Relaxed structures from a DFT study of C at the coincidence interface of Ir(111) with N-terminated TiN(111)

They can include metastable forms and reference structures, such as a clean host or a free molecule. Learned potentials proposed many of the starting structures, and made any amorphous part.

A slab (CIr92N52Ti39), relaxed in r2SCAN with the first 42 atoms held:
184
Lattice="10.8748 0 0 -5.4374 9.4178 0 0 0 32.82" pbc="T T F"
Ti 7.55 0.943 12.436
Ti 2.505 2.425 12.401
Ti 5.468 3.04 12.425
Ti 3.389 5.272 12.439
Ti 1.255 7.512 12.445
Ti 4.16 8.182 12.442
Ti -3.866 8.955 12.449
Ti 4.538 0.226 12.466
Ti -0.409 1.743 12.467
Ti 8.428 3.881 12.514
Ti 0.479 4.67 12.451
Ti 6.262 5.952 12.511
Ti -1.74 6.808 12.533
N 2.851 0.74 13.329
N 0.884 2.955 13.33
N 3.794 3.553 13.324
N 10.812 0.065 13.394
N 5.825 1.366 13.387
N 6.695 4.219 13.409
N -1.159 5.136 13.415
N 1.765 5.807 13.392
N 4.616 6.474 13.442
N -3.465 7.292 13.416
N -0.461 7.974 13.44
N 8.801 2.199 13.454
N 2.506 8.688 13.609
Ir -0.15 0.739 15.307
Ir 2.589 0.84 15.314
Ir 7.947 0.832 15.347
Ir 5.299 0.951 15.302
Ir -1.645 3.09 15.284
Ir 1.109 3.146 15.314
Ir 3.842 3.274 15.309
Ir 6.533 3.368 15.304
Ir -0.319 5.431 15.304
Ir 2.393 5.567 15.305
Ir 5.172 5.687 15.282
Ir -4.112 7.881 15.308
Ir -1.414 7.909 15.284
Ir 1.184 7.924 15.351
Ir 3.858 7.929 15.352
Ir -2.922 5.562 15.462
C 1.242 7.473 6.218
N 1.577 6.136 6.409
N -0.081 7.857 6.405
N 2.232 8.426 6.389
N 10.847 0 6.482
N 2.946 0.692 6.471
N 5.839 1.465 6.538
N 8.768 2.119 6.486
N 0.849 2.932 6.472
N 3.718 3.666 6.472
N 6.694 4.348 6.484
N 4.634 6.53 6.542
N -3.286 7.261 6.489
N -1.269 5.049 6.551
Ti 1.26 1.213 7.219
Ti 4.135 1.973 7.239
Ti 2.069 4.142 7.227
Ti -2.052 8.454 7.249
Ti 9.21 0.478 7.284
Ti 7.11 2.683 7.27
Ti -0.854 3.321 7.256
Ti 5.038 4.817 7.264
Ti -2.957 5.548 7.282
Ti 5.924 7.758 7.262
Ti -0.15 6.133 7.53
Ti 3.126 6.96 7.505
Ti 0.792 9.362 7.508
N 4.587 0.221 8.73
N 7.536 0.947 8.738
N -0.432 1.686 8.697
N 2.508 2.418 8.699
N 0.424 4.587 8.743
N 3.33 5.314 8.727
N 4.176 8.223 8.738
N -3.757 8.922 8.715
N 5.431 3.164 8.759
N 8.35 3.845 8.781
N 6.305 6.029 8.779
N -1.67 6.77 8.758
N 1.249 7.487 8.9
Ti 2.942 0.74 9.854
Ti 5.845 1.425 9.944
Ti 8.717 2.139 9.915
Ti 0.774 2.903 9.861
Ti 3.775 3.661 9.867
Ti 6.692 4.332 9.925
Ti -3.318 7.223 9.921
Ti 5.421 9.396 9.894
Ti -1.268 5.056 9.971
Ti 1.704 5.83 9.965
Ti 4.63 6.541 9.952
Ti -0.386 7.946 9.99
Ti 2.494 8.675 9.976
N 9.202 0.48 11.13
N 1.238 1.212 11.061
N 4.162 1.922 11.077
N 7.119 2.646 11.134
N -0.837 3.368 11.12
N 2.097 4.101 11.07
N 5.032 4.814 11.114
N 0.002 6.277 11.149
N 5.851 7.742 11.129
N -2.105 8.452 11.11
N -2.937 5.548 11.167
N 2.945 7 11.156
N 0.834 9.181 11.161
Ir 1.196 0.068 17.503
Ir 3.902 0.077 17.518
Ir 6.592 0.082 17.526
Ir 9.327 0.064 17.526
Ir -0.203 2.393 17.504
Ir 2.518 2.42 17.492
Ir 7.92 2.411 17.496
Ir 5.214 2.455 17.502
Ir -1.57 4.728 17.541
Ir 1.135 4.746 17.502
Ir 3.851 4.791 17.505
Ir 6.556 4.808 17.54
Ir -0.177 7.115 17.514
Ir 2.507 7.117 17.53
Ir 5.242 7.163 17.501
Ir -2.871 7.151 17.553
Ir 1.159 1.642 19.723
Ir 6.594 1.646 19.714
Ir 9.311 1.634 19.721
Ir 3.875 1.65 19.739
Ir -0.204 3.986 19.726
Ir 2.515 3.99 19.736
Ir 5.237 3.998 19.74
Ir 7.951 3.988 19.731
Ir 1.163 6.338 19.731
Ir 6.587 6.343 19.748
Ir 3.874 6.352 19.728
Ir -2.92 8.702 19.749
Ir -0.19 8.706 19.739
Ir 2.521 8.699 19.719
Ir 5.24 8.701 19.714
Ir -1.559 6.338 19.757
Ir -0.204 0.857 21.946
Ir 5.24 0.849 21.951
Ir 2.516 0.858 21.957
Ir 7.958 0.853 21.951
Ir -1.562 3.203 21.953
Ir 1.168 3.207 21.956
Ir 3.873 3.197 21.966
Ir 6.584 3.21 21.954
Ir -2.916 5.558 21.968
Ir -0.199 5.552 21.957
Ir 2.511 5.568 21.962
Ir 5.245 5.568 21.967
Ir -4.276 7.926 21.956
Ir -1.559 7.914 21.993
Ir 1.162 7.919 21.957
Ir 3.879 7.912 21.954
Ir 1.143 0.084 24.147
Ir 3.877 0.079 24.141
Ir 6.611 0.079 24.145
Ir 3.881 4.78 24.134
Ir -2.928 7.128 24.144
Ir -0.191 7.124 24.138
Ir 9.317 0.072 24.167
Ir -0.2 2.424 24.176
Ir 7.954 2.422 24.172
Ir 2.54 2.475 24.209
Ir 5.215 2.471 24.195
Ir -1.56 4.756 24.153
Ir 1.212 4.771 24.195
Ir 6.544 4.772 24.199
Ir 2.55 7.093 24.19
Ir 5.208 7.096 24.192
Ir 3.881 1.519 26.296
Ir 1.137 1.672 26.283
Ir 6.625 1.669 26.279
Ir -0.183 3.959 26.281
Ir 7.937 3.953 26.28
Ir -1.558 6.326 26.322
Ir 1.057 6.408 26.293
Ir 6.702 6.412 26.293
Ir -2.936 8.714 26.323
Ir -0.175 8.714 26.321
Ir 2.561 8.71 26.278
Ir 5.193 8.71 26.279
